First-principles data

With r2SCAN+rVV10, we obtain for C12H9ClN2S (P-1) an average C Bader charge of 0.16 e, an average H Bader charge of 0.07 e, an average N Bader charge of -1.30 e, an average S Bader charge of 0.27 e and an average Cl Bader charge of -0.28 e.